DFT results

Formula & Space group & Case & Theory & Fermi velocity averaged over the Fermi surface [×10⁵ m/s] \\
\hline
hexagonal Y3Ni7B2 & P63/mmc & r2SCAN-optimized geometry & PBEsol & 2.65 \\